[r2SCAN] intermetallic HfTi2 [#191], (11-22) slab: γ_surf = 2.08 J/m2